## chlorinated m-HfO2(-111) slab with Cl densities of 2.3 nm⁻² (terminal) and 6.9 nm⁻² (bridging), O atom (bonded to C, and to Hf of the surface) of intact adsorbed HCOOH, θ = 0.76 nm⁻²
PBEsol ΔSCF on r²SCAN+rVV10 geometries results
remark: its lab check passed, but had no case like this
O 1s core-level binding energy (CLBE, from the surface's pre-adsorption vacuum level, aligned to one measured peak): 538.95 eV
O 1s chemical shift referenced to the substrate's own O 1s line: 1.89 eV